[WC] monoclinic V3Mg2O8 (C2/m), (001) in-plane biaxial strain of +3%, no out-of-plane cell relaxation: net moment = 0.1 μB per atom
[mBJ] alpha-oxygen (O), under an applied pressure of 4.5 GPa: net moment = 1.0 μB per atom
[r2SCAN] rhombohedral Cm3CdO4 (R-3m): net moment = 0.0 μB per atom
[WC] cubic FeLuSr2O6 (Fm-3m) (remark: not the ground state): net moment = 0.3 μB per atom
[r2SCAN+rVV10] tetragonal Cu5MnAs (P4/mmm): net moment = 0.6 μB per atom
[PBEsol+SOC] orthorhombic Ni3Pd3Fe2 (Pmmm): net moment = 1.1 μB per atom
[BLYP] CaRhCoP2 (I-4m2): net moment = 0.1 μB per atom
[r2SCAN] L12 Fe3Ga (Pm-3m), +1% uniaxial strain along [110]: net moment = 1.8 μB per atom
[HSE06] orthorhombic Al6Co5Pt (Cmmm): net moment = 0.4 μB per atom
[r2SCAN] cubic Fe7Ge (Fm-3m): net moment = 2.4 μB per atom
[M11] triclinic C6H8Cl6Cu2N4 (P-1), (001) in-plane biaxial strain of -2.4%, no out-of-plane cell relaxation (remark: not the ground state): net moment = 0.1 μB per atom
[r2SCAN] tetragonal ZnPr2Si (P4/mmm): net moment = 1.3 μB per atom